First-principles data

When the F-for-O substitution in amorphous In-Zn oxide with 2 In to every 1 Zn (at an O site originally bonded to Zn at 1.89 Å, Zn at 1.98 Å, In at 2.15 Å, In at 2.18 Å) is calculated with HSE (remark: a learned potential made the glass; not checked against measurements; one site in one model; includes a lasting rearrangement of the glass), the reaction energy of filling the O vacancy (negative if favourable) (from ½F2, charge +2 when empty and +1 when filled, Fermi level at the conduction band minimum) is -3.63 eV.

When Ti(N(CH3)2)2Cl2 adsorbed on Al-terminated Al3Ti(110) precovered with 2.9 CH3CH(CH2)CH3 per nm² (1.4 nm² cell) is calculated with rev-vdW-DF2 (remark: this method missed its lab check on clean surfaces; the layer rearranges into a higher form than its reference, and a lower one may exist; the search may have missed a lower arrangement of the layer), the adsorption energy (negative if bound) is -1.09 eV and the change in adsorption energy from the clean surface (positive if weaker) is 1.08 eV.

When an O atom (in C3H8AlO2; bonded to H and Al) of the adsorbed product of the step O-AlMe(OiPr)* + H2O → O-Al(OH)(OiPr)* + CH4 (earlier: AlMe2(OiPr) monomer binds at O-H and loses Me as CH4) on hydroxylated monoclinic HfO2(-111), with 2.3 terminal OH and 2.3 bridging OH per nm² (coverage 0.76 per nm²) is calculated with r²SCAN ΔSCF on r²SCAN+rVV10 geometries (remark: not checked against measurements; the product may have lower forms), the core-level O 1s binding-energy shift (relative to O bonded to 2 H in gaseous H2O) is -2.94 eV, the initial-state part of the O 1s shift (relative to O bonded to 2 H in gaseous H2O) is -0.77 eV and the final-state (screening) part of the O 1s shift (relative to O bonded to 2 H in gaseous H2O) is -2.17 eV.

We ran transition-state theory with Eckart tunneling on ωB97M-V//ωB97X-D3(BJ) on the gas-phase ligand exchange MoO2(acac)2 + Al(CH3)3 → MoO2(acac)(CH3) + Al(acac)(CH3)2 (acac: acetylacetonate) (remark: not checked against measurements; overstated, as the saddle lies below the reactants) and found that its log10 of the rate constant in cm³ molecule⁻¹ s⁻¹ (100 °C, high-pressure limit) is -14.8, its log10 of the rate constant in cm³ molecule⁻¹ s⁻¹ (200 °C, high-pressure limit) is -15.1, its log10 of the rate constant in cm³ molecule⁻¹ s⁻¹ (300 °C, high-pressure limit) is -15.2 and its log10 of the rate constant in cm³ molecule⁻¹ s⁻¹ (400 °C, high-pressure limit) is -15.3.

We ran r²SCAN with semicore states on an O atom (bonded to 2 In and 2 Zn at 1.89 to 2.26 Å) in amorphous phase of In-Ga-Zn-O with 2:1:3 cation stoichiometry (defect-free, quenched sample 3) (remark: such values missed their lab check; a learned potential made the glass) and found that its quadrupole coupling C_Q of ¹⁷O is 1.06 MHz.

We ran rev-vdW-DF2//r²SCAN+rVV10 on the reaction OH* + N2H4 → NHNH2* + H2O (surface group's replacement) on hydroxylated bixbyite Y2O3(111), with 3.1 bridging OH per nm² (1.94 nm² cell) (remark: not checked against measurements) and found that its adsorption energy before reaction (negative if bound) is -1.19 eV, its reaction energy (from the separated reactants to the separated products) is 0.35 eV, its reaction energy (from the separated reactants to the separated products, at the best site found) is 0.22 eV, its reaction energy (from the separated reactants to the adsorbed products, before desorption) is -0.38 eV and its desorption energy of the gaseous product is 0.73 eV.

When an O atom (bonded to 2 Ga and 1 Zn; 3.91 Å from the defect) at an O vacancy holding two H (charge 0; as two H on metals; the missing O was bonded to 3 Ga; nearest metals Ga at 1.7 Å, Ga at 1.9 Å, Ga at 2.3 Å, Ga at 3.3 Å and Ga at 3.4 Å) in amorphous gallium-zinc oxide (5:1 Ga:Zn) is calculated with r²SCAN (remark: such values missed their lab check; a learned potential made the glass), the quadrupole coupling C_Q of ¹⁷O is 6.21 MHz and the field-gradient asymmetry η is 0.08.

We ran r²SCAN on r²SCAN+rVV10 geometries on a C atom (in C9H21O3Ti; bonded to H, O and 2 C; one of 3 alike) of the adsorbed product of the step O-H* + Ti(OiPr)4 → O-Ti(OiPr)3* + iPrOH on chlorinated α-Al2O3(0001), with 5.1 terminal Cl and 5.1 bridging OH per nm² (coverage 0.73 per nm²) (remark: the product may have lower forms) and found that its Bader charge of C (ground state) is 0.40 e, its Bader charge of C (with the core hole, counting its charge) is -0.61 e, its adsorbate's gain of Bader electrons with the core hole (which overstates the charge transfer) is 0.18 and its range of the initial-state C 1s shifts over the like atoms (highest less lowest) is 0.11 eV.

We ran r²SCAN+rVV10 on a wurtzite Al0.67Sc0.33N(0001) capacitor with Ru(0001) electrodes under short-circuit boundary conditions (8 cation planes thick, ordered alloy with zigzag chains of the rarer cation, hcp Ru strained to fit the film, abrupt single-domain model, with 1/3 N added for each outermost cation at its top interface, polarized toward the top interface, planes counted from the interface that the polarization points away from) (remark: not checked against measurements) and found that its density of states at the Fermi level in cation plane 7 is 0.0045 per eV per cation and its density of states at the Fermi level in cation plane 8 is 0.034 per eV per cation.

When the Cr_Si defect in 3C-SiC (3C polytype, charge 0, spin 1, about Td symmetry) is calculated with PBEsol on HSE06 geometries, the net spin on all the C atoms is -0.10 electrons, the net spin on all the Cr atoms is 1.95 electrons and the net spin on all the Si atoms is 0.16 electrons.

When a Ga vacancy near the Al2SiO5/GaN(0001) interface (6.1 Å into the GaN from interface 1, the Ga face, (0001), of GaN against Al2SiO5, at a site bonded to 4 N) is calculated with HSE (remark: one site in one model; a metastable level; a broken-symmetry spin state; this method missed its lab check), the transition level above valence band of GaN (+1/0) is 0.76 eV, the transition level below conduction band of GaN (+1/0) is 2.45 eV, the transition level above valence band of amorphous Al2SiO5 (+1/0) is 1.55 eV and the transition level below conduction band of amorphous Al2SiO5 (+1/0) is 4.17 eV.

When the reaction Cu(hfac)2(g) + 21/4 O3(g) → Cu(s) + 5/2 CF4(g) + 7/4 CO2(g) + 23/4 CO(g) + 21/4 O2(g) + 2 HF(g) (hfac: hexafluoroacetylacetonate) is calculated with ωB97M-V with measured sublimation enthalpies (remark: this method missed its lab check), the reaction enthalpy at 298 K is -20.38 eV.

When the band of the rock of CH3 bonded to N (the 2nd highest in wavenumber of 3 such; one mode per cell) at the reacting site after the step SiMe3(NMe2) → SiMe3* + NMe2* on bare (10-10) facet of GaN (1.0 nm² cell) is calculated with r²SCAN+rVV10 (remark: not checked against measurements; the product may have lower forms), the infrared intensity (per cell, field normal to the surface) is 0.0 km/mol.

We ran r²SCAN on r²SCAN+rVV10 geometries on a C atom (bonded to 2 O and C) of intact adsorbed EtCOOH on bare Ge(100), with buckled dimers (p(2×2)) (coverage 0.78 per nm²) (remark: less sure, as electrons probably drifted into a level that the hole pulls down) and found that its Bader charge of C (with the core hole, counting its charge) is 0.39 e and its adsorbate's gain of Bader electrons with the core hole (which overstates the charge transfer) is 0.72.

When the sublimation 1/2 Ga2(C5H12N3)2(NMe2)4(s) → GaC9H24N5(g) (C5H12N3 has SMILES CN(C)C(=[N-])N(C)C) (molecular crystal, space group P-1, 2 formula units per primitive cell, hypothetical packing copied from the Al analogue, an ordered model of a disordered crystal) is calculated with rev-vdW-DF2 (remark: this method missed its lab check on differences between like compounds; this functional's sublimation energies depend on the pseudopotentials), the static sublimation energy (no vibrations) is 180.2 kJ/mol and the sublimation enthalpy at 298 K (estimated as the static energy minus 2RT) is 175.3 kJ/mol.

When an O dangling bond (backed by three Hf) with added H near the interface of amorphous HfO2 on monolayer WS2 (1.5 Å into the amorphous HfO2 from interface 2) is calculated with HSE06+D3(BJ) (remark: one site in one model; the defect moves or rebonds away from this site; a lower structure may be missing; not checked against measurements), the binding energy (positive if bound) relative to interstitial H 5.6 Å into the amorphous HfO2 (Fermi level at the VBM of monolayer WS2) is 0.14 eV.

When the reaction Ir(hfac)(CO)2(g) + 10 H2O(g) → Ir(s) + 7 CO2(g) + 15/2 H2(g) + 6 HF(g) (hfac: hexafluoroacetylacetonate) is calculated with ωB97M-V with measured sublimation enthalpies (remark: this method missed its lab check), the reaction enthalpy at 298 K is -0.46 eV.

When CH3C(CH2)OH on the (111) surface of platinum is calculated with r²SCAN+rVV10//rev-vdW-DF2 (remark: the same calculation in rev-vdW-DF2 missed its lab check), the adsorption energy (negative if bound) is -1.82 eV and the formation energy (against CH4(g), H2O(g) and H2(g)) is 1.91 eV.

We ran PBEsol + non-self-consistent spin-orbit coupling on rescaled r²SCAN geometries on a suspended 0.82 nm diameter [0001]-oriented nanowire of Pd2Al3 (No. 164) (17 atoms per repeat, as Al10Pd7, 300 K, current along the wire) (remark: not checked against measurements) and found that its ballistic conductance (Fermi level shifted by -0.2 eV) is 4.64 G₀, its ballistic conductance (Fermi level shifted by -0.1 eV) is 2.67 G₀, its ballistic conductance (Fermi level shifted by +0.1 eV) is 5.80 G₀ and its ballistic conductance (Fermi level shifted by +0.2 eV) is 5.45 G₀.

We ran harmonic transition-state theory on rev-vdW-DF2 on the dissociation of adsorbed (CH3)2NNH2 to adsorbed CH3N(CH2)NH2 and H on Ru(0001) with 2.5 preadsorbed acetylacetonate ligands per nm² (1.59 nm² cell, acac: acetylacetonate) (remark: this method missed its lab check on clean surfaces' barriers; may be too fast, as any rise to the separated fragments isn't counted) and found that its log10 of the forward rate constant in s⁻¹ (200 °C) is 9.8, its log10 of the forward rate constant in s⁻¹ (300 °C) is 10.4 and its log10 of the forward rate constant in s⁻¹ (400 °C) is 10.7.

We ran r²SCAN+rVV10 on rescaled rev-vdW-DF2 geometries on a single Ir_Mo defect on a site 2.3 Å under the stepped (321) surface of Mo (remark: the same calculation in rev-vdW-DF2 missed its lab check on pure metals) and found that its substitution energy (Ir taken from solid Ir, Mo returned to solid Mo) is 0.63 eV and its segregation energy (from the like site 4.0 Å deep, negative if this site is favored) is 0.41 eV.

When Al(CH3)2Cl adsorbed on the mixed aluminum/nickel-terminated (110) face of NiAl already covered with 7.5 chlorine atoms per square nanometer (0.94 nm² cell) is calculated with rev-vdW-DF2 (remark: the layer rearranges into a higher form than its reference, and a lower one may exist; an adsorbed state may be short-lived), the net Bader charge on the adsorbate is -0.15 e, the work function change on adsorption is 0.41 eV and the highest harmonic wavenumber of the adsorbate is 3097 cm-1.

When C_i near the SiO2/4H-SiC interface, polar (0001) and (000-1) faces (2.1 Å into the amorphous SiO2 from interface 1, the Si face, (0001), of 4H-SiC against SiO2, bonded to 1 O at charge +2, bonded to 1 H + 1 O + 1 Si at charge -1) is calculated with HISS (remark: one site in one model; a metastable level in HSE06; its rebonding leaves an atom further out short of a bond; the defect moves or rebonds away from this site; its depth differs with its charge; the same calculation in HSE06 missed its lab check), the transition level above valence band of 4H-SiC (+2/+1) is 1.83 eV.

We ran r²SCAN on interstitial I in RuAl (Pm-3m) (another low site, I takes a site of Al and pushes that atom out, I next to 7 Ru and 5 Al, host Al/Ru displaced off the lattice sites, 0.13 Å from the nearest ideal Al site) and found that its shortest I-Ru distance is 2.48 Å, its shortest I-Al distance is 2.75 Å and its distance of I from the nearest vacated Ru site is 2.7 Å.